Simulation summary

Q: What does PBEsol on r²SCAN+rVV10 geometries give for a free-standing (101) film of 6 cation layers cut from anatase (I41/amd) TiO2 (2×1 cell, bare, doped with 1 La for Ti and 1 F for O per 39 Å² cell, dopants in the outermost cation layer) (remark: the same calculation in r2SCAN+rVV10 missed its lab check)?
A: The energy of segregation from the slab's innermost layers (negative when energetically favourable) is -1.553 eV per La.